Simulation summary

Mg₉Ge₅ in R-3, No. 148
functional: r2SCAN meta-GGA
volume: 20.0 Å³/atom